Crystal	Symmetry	Theory	Remark	Mixing energy relative to Ti2Pt3Ni3 and Hf2Pt3Ni3 in the Pmmm structure [meV per atom]
Hf3Ni6Pt6Ti	Fmm2, no. 42	BEEF-vdW	doubtful: it includes the strain energy of another functional's geometry	5.353